First-principles data

Task: estimate the r2SCAN result for Li₂SrCrN₃ (space group Pbca).
Answer: electron mass (along b) 2.5 m_e, electron mass (along c) 5.8 m_e and electron mass (along a) 8.0 m_e

Q: What does r²SCAN+rVV10 give for Ca7SBr12 (space group R-3)?
A: The electron mass (in the ab plane) is 0.78 m_e and the electron mass (along c) is 0.94 m_e.

Q: What does r2SCAN give for KAgF₃ (space group Pnma)?
A: The electron mass (along b) is 0.41 m_e, the electron mass (along a) is 3.5 m_e and the electron mass (along c) is 3.5 m_e.

Q: What does r²SCAN+rVV10 give for C12H20N2O2 (space group P-1)?
A: The electron mass (at 8° from a) is 4.9 m_e and the electron mass (at 11° from the normal to the ac plane) is 30 m_e.